DFT results

IrPt (#129), (1 0 0) face, 6.8 Å thick film by vdW-DF3-opt2 (remark: doubtful: it includes the strain energy of another functional's geometry) -> surface energy 2.8 J m⁻²
Mg2AuAg (Fm-3m), (110) surface, 13.9 Å film by TM (remark: doubtful: it includes the strain energy of another functional's geometry) -> surface energy 1.1 J m⁻²